Calculated properties

Within r2SCAN+rVV10, CoCp2 adsorbed on bare InP(110) (molecularly adsorbed at 0.68 per nm²) is found to have a min. d(C–In), adsorbate C to surface In of 2.52 Å, a largest change in d(Co–C) from the free to the adsorbed molecule of 0.058 Å and a largest C-C bond length change, adsorbed minus free molecule of 0.031 Å.